Calculated properties

- PbZrO2Se in P4/mmm: GGA-PBE volume per atom 19.3 Å^3/atom
- ordered W$_{0.5}$Mo$_{0.5}$Te$_2$ in C2/m, monoclinic: rev-vdW-DF2 unit-cell edge length a 28.82 Å, b lattice parameter 3.536 Å, c-axis lattice parameter 6.125 Å, ρ$_{calc}$ 8.606 g/cc, average nearest-neighbor distance 2.733 Å, ∠(a, c) of the conventional cell 102.3 °
- ordered Sn$_{0.1}$Si$_{0.4}$Ge$_{0.5}$ in Cm, monoclinic, +2.4% uniaxial deformation along [001]: PBE+rVV10L (remark: doubtful: the gap is so narrow that the bands may be inverted) electron effective mass 0.13 m_0
- Cd$_3$HgS$_2$Se$_2$ in Pmm2, orthorhombic: GGA-PBE formation energy per atom -0.50 eV/atom